Calculated properties

At the r2SCAN+U level, O5Ti4 (space group I4/m) shows an effective mass of electrons of 1.10 m_0.

At the r2SCAN+rVV10 level, DyLi3Sm2Te6 (space group C2/m) shows an effective mass of electrons of 0.39 m_0.

According to r2SCAN, CdF4Na (space group P2_1/c) has an effective mass of electrons of 3.80 m_0.

According to r2SCAN+rVV10, C17H12ClNO (space group P-1) has an effective mass of electrons of 11.00 m_0.

At the r2SCAN level, tetragonal Ba2MgO7Si2 shows an effective mass of electrons of 0.50 m_0.

According to r2SCAN+rVV10, CsPtRbSe2 (space group Imm2) has an effective mass of electrons of 0.84 m_0.

According to r2SCAN+rVV10, AsBaMgSbSr (space group Cmc2_1) has an effective mass of electrons of 0.43 m_0.

At the r2SCAN+rVV10 level, C14H20N2O (space group P-1) shows an effective mass of electrons of 4.00 m_0.

According to r2SCAN+U+rVV10, Br4CoLiRb (space group P2_1/m) has an effective mass of electrons of 32.00 m_0.

According to r2SCAN+rVV10, C12H10Cl2Cu2N2 (space group P21/c) has an effective mass of electrons of 8.70 m_0.

At the r2SCAN+rVV10 level, Ba2IO2SSb (space group P2_1/m) shows an effective mass of electrons of 1.10 m_0.

At the r2SCAN level, pyrochlore Eu2O7Pb2 shows an effective mass of electrons of 5.60 m_0.